When the reaction C2F3O2* + H* → CF3COOH at a full inhibitor layer of CF3COOH (bound by CF3COOH + OH* → C2O2F3* + H2O; 4.2 per nm²) on amorphous HfO2 surface bearing 6.7 OH groups per nm² (supercell area of 1.19 nm²) is calculated with transition-state theory on HSE06-D3(BJ)//r²SCAN+rVV10 (remark: r2SCAN+rVV10 missed its lab check on layers' densities and losses; an upper limit; one patch of a glass that a learned potential made), the Arrhenius activation energy Ea,f of the forward step, T = 250 °C is 1.60 eV and the lg(k_forward/s⁻¹) at 250 °C is -2.6.
When a C atom (in CHO2; bonded to H and 2 O) of reacted HCOOH (split into CHO2 (on Si) and H (on O)) on dried amorphous SiO2 surface with strained, exposed Si and a free OH density of 1.4 nm⁻² (adsorbed at a surface density of 0.69 × 10¹⁴ per cm²) is calculated with r²SCAN on r²SCAN+rVV10 geometries (remark: one small patch, and a learned potential made the glass; the surface is metastable, as it has a lower form; other products may be lower; less sure, as electrons probably drifted into a level that the hole pulls down), the final-state partial charge on C from Bader analysis, including the charge of the core hole is 0.53 e and the adsorbate's uptake of Bader electrons in response to core ionisation (overstates the charge transfer) is 0.18.
We ran LAK on r²SCAN geometries on a Ga atom (neighbours O at 1.83, 1.85, 1.86 and 1.88 Å; nearest metal Zn at 2.83 Å; 2.54 Å from the defect) at interstitial H (charge 0; as H on metal; nearest metals Zn at 1.8 Å, Ga at 2.5 Å, Ga at 2.6 Å, Ga at 2.8 Å and Zn at 2.9 Å) in amorphous InGaZnO4 (remark: a learned potential made the glass; the structure isn't a minimum in HSE06; the isotropic part lacks core polarization; this form is never the stable one in HSE06) and found that its isotropic hyperfine coupling a_iso of gallium-69 is -35.7 MHz, its ⁶⁹Ga hyperfine tensor eigenvalue closest to zero is -34.7 MHz, its intermediate-magnitude principal value of the ⁶⁹Ga hyperfine tensor is -35.4 MHz and its ⁶⁹Ga hyperfine principal value (largest in magnitude) is -37.1 MHz.
We ran DFT (PBEsol) on the close-packed B-type step (triangular microfacet) on the (111) surface of CoSi2 (cobalt disilicide) (fluorite-type, no reconstruction, one-trilayer-high step from the (553) vicinal surface, 14.1 Å wide terraces with full Si-Co-Si termination, edge termination ranked third in stability by PBEsol at the midpoint of the chemical potential range, minimum coordination number 4 (on Co), Si-deficient by 1 atom per period with respect to the crystal and its terraces, at the Co site with coordination number 4 within 2.76 Å) and found that its displacement u⊥ from the bulk lattice site (normal to the vicinal plane, positive outwards) is -0.08 angstrom, its mean bond-length relaxation (d − d_bulk)/d_bulk is -3.3 % and its occupied d-band center relative to the Fermi level is -1.69 eV.
We ran r²SCAN+rVV10//rev-vdW-DF2 on IrH(PF3)4 adsorbed on Ir(111) (remark: the same calculation in rev-vdW-DF2 missed its lab check on binding energies; some starts fell apart, so it may be short-lived) and found that its harmonic free energy of adsorption at 10 Pa and 200 °C is 0.43 eV, its harmonic free energy of adsorption at 10 Pa and 300 °C is 0.71 eV and its harmonic free energy of adsorption at 10 Pa and 400 °C is 0.98 eV.
When O on N's site next to interstitial H in Si2N2O (Cmc21) (charge 0, C1 symmetry, local vibrational mode: the 2nd highest of 2, a bend or wag of H across its bond to Si, in a phonon gap) is calculated with PBEsol at r²SCAN's lattice (remark: its lab check passed, but had no case like this), the harmonic vibrational frequency is 795 cm-1.
We ran RPBE-D3//r²SCAN+rVV10 on Cl2 adsorbed on Ge(100)-(2×1), with one H on each dimer atom (coverage 0.78 per nm², reacted: split into 2 × Cl (on Ge), 1 Cl-Cl bond opened) (remark: not checked against measurements; other products may be lower) and found that its reactive adsorption energy from the gas (negative if exothermic) is -2.94 eV.
When a surface Co atom (bonded to H and 9 Co; level with the adsorbate-free surface's top heavy atom; one of 3 alike) beside reacted HCl (split into Cl (on Co) and H (on Co)) on bare (0001)-oriented cobalt surface (adsorbed at a surface density of 1.19 × 10¹⁴ per cm²) is calculated with PBEsol ΔSCF on r²SCAN+rVV10 geometries (remark: its calibration, in a metal, may not carry over; other products may be lower; about the mean of a spin-split line), the Co 2p3/2 binding energy (referenced to the Fermi level, calibrated to one measured line) is 778.22 eV.